DFT results

formula & system & method & remark & result \\
\hline
amorphous HfSiO4 & reaction Hf-O + H2S → Hf-SH + H-O of one molecule with one Hf-O bond, at one 2.09 Å bond picked for a low transition state, with the attacked Hf bonded to 6 O, and the leaving O to 3 Hf at angles of 97° and 151° to the bond & r²SCAN on r²SCAN+rVV10 geometries & the same calculation in r2SCAN+rVV10 missed its lab check on reaction energies; a learned potential made the glass; other bonds change too; the search is unsure in glasses with a metal; the attacked bond doesn't fully break & reaction energy relative to the gas-phase molecule and the pristine glass (negative = exothermic) 0.03 eV \\
the reaction Ti(NH3)CpCl* → Ti(NH2)CpCl* + H* on N/Ti-terminated TiN(100) & - & RPBE//rev-vdW-DF2 & this method puts whole depositions too far uphill & reaction energy E_rxn, non-interacting separate adsorbates -0.62 eV \\